HSEsol gives the (10-11) surface of Pt2CuIn4 in R-3m (11.0 Å film) a DOS near E_F (about ±0.2 eV) of 0.335 states/eV per atom.
LDA gives a 2D sheet of HTe2V in R3m (thickness of 3 layers) an electron band mass of 0.62 m₀.